First-principles data

[r2SCAN, from the optical spectrum] Rb14Cu30Au15 (P4/mmm), wavelength: 633, thickness: 10: plasma frequency of the Drude term = 3.27 eV
[HSEsol] delafossite LaCuO2: computed direct gap E_g^dir = 3.91 eV, crystallographic density D_x = 5.52 g cm⁻³, E_hull (compound itself excluded from the hull) = -7 meV/atom
[r2SCAN+rVV10] Cs2PdP2 (Cmcm): modulus of rigidity = 12 GPa, Young's modulus = 30 GPa
[HSE06] monoclinic ZrMo2O8 (C2/c): computed energy gap = 4.0 eV
[r2SCAN+rVV10] 1T-ZrS2: crystallographic density D_x = 3.76 g cm⁻³, E_hull (compound itself excluded from the hull) = -55 meV/atom, cohesive energy of the solid = 5.84 eV atom⁻¹ [experimental value: density = 3.87 g/cm³ (C6 (CdI2 type), 298 K), cohesive energy = 5.98 eV per atom (heats of formation)]
[r2SCAN+rVV10] ordered Mg0.5Cd0.5Sb2 (F222), (131) face (remark: may be polar): surface energy = 0.6 J/m2
[HSE06] LiIn3GaP3TeS (Imm2): computed direct gap E_g^dir = 1.24 eV
[r2SCAN+U] ilmenite-type NiMnO3 (R-3), temperature: 300: r2SCAN+U BTE 4ph share of heat-carrying phonon scattering at room temperature = 3.3 %, MFP above which phonons contribute half of κ_L at room temperature from the Boltzmann transport equation with r²SCAN+U = 96.8 nm
[r2SCAN] Hg2Te (P-3m1): heat of formation = 0.0 eV atom⁻¹
[r2SCAN with independent particles and G0W0's gap, at 589 nm] AlMoO4 (C2/m): optical birefringence at λ = 589 nm (provided ħω is below the direct bandgap) = 0.569, index of refraction at λ = 589 nm (if hν is below the direct bandgap) = 2.57
[r2SCAN] Ti4GeB4N (P63/mmc), (10-12) face: surface energy = 2.6 J/m2
[r2SCAN+rVV10] Ba4As3 (I-43d): heat of formation = -1.3 eV atom⁻¹
[r2SCAN+U] PuWO6 (R-3): magnetization M = 0.0 μB per atom
[TASK] MgSi5C5 (P3m1): computed E_g^dir − E_g (TASK) = 2.04 eV
[isotropic Eliashberg theory in r2SCAN] fluorite-type PtGa2 (Fm-3m): superconducting critical temperature T_c from the isotropic Eliashberg equations = 2.2 K [experimental value: superconducting temperature = 1.8 K (CaF2 type)]
[r2SCAN] BeAl2GeN4 (I-42m), temperature: 300: r2SCAN BTE lattice thermal conductivity along c at room temperature = 85.42 W m⁻¹ K⁻¹